| compound | system | theory | remark | result |
|---|---|---|---|---|
| amorphous SiO2 with 4.1 F per nm² | etch step (*O)2SiF2 + HCl(g) → (*O)SiClF2 + *OH (HCl breaking the Si-O back bond), at the Si that starts bonded to F at 1.56, F at 1.58, O at 1.60 and O at 1.61 Å, whose 1.61 Å bond breaks, 1.45 nm² cell | transition-state theory on r2SCAN+rVV10 | this method missed its lab check on barriers; one patch of a glass that a learned potential made; one site of one small amorphous model; the surface is metastable, as it has a lower form | log10 of the elementary-step rate per free surface site in s⁻¹ from the gas at p = 1 Torr and T = 25 °C -17.7; log10 of the elementary-step rate per free surface site in s⁻¹ from the gas at p = 1 Torr and T = 250 °C -9.1; log10 of the elementary-step rate per free surface site in s⁻¹ from the gas at p = 1 Torr and T = 600 °C -4.5; log10 of the elementary-step rate constant in s⁻¹ from the adsorbed state at T = 25 °C -13.0; log10 of the elementary-step rate constant in s⁻¹ from the adsorbed state at T = 250 °C -2.8; log10 of the elementary-step rate constant in s⁻¹ from the adsorbed state at T = 600 °C 2.6 |
| (001)-oriented Si with an otherwise Cl-saturated 2×1 surface reconstruction | reaction SiH3CH3(g) → SiH3* + CH3* (dissociative adsorption) at the two atoms of one dimer (bare Si and bare Si), 2.36 nm² surface cell | transition-state theory on r2SCAN+rVV10 | this method missed its lab check on barriers; a higher saddle may lie on the way | common logarithm of the reaction rate in s⁻¹ per open site under 1 Torr of reactant gas at 400 °C -2.8; common logarithm of the reaction rate in s⁻¹ per open site under 1 Torr of reactant gas at 600 °C -1.7; common logarithm of the reaction rate in s⁻¹ per open site under 1 Torr of reactant gas at 800 °C -1.0; common logarithm of the reaction rate in s⁻¹ per open site under 1 Torr of reactant gas at 1000 °C -0.5; log10 surface reaction rate constant (s⁻¹, from the adsorbed state, 400 °C) 2.7; log10 surface reaction rate constant (s⁻¹, from the adsorbed state, 600 °C) 4.8 |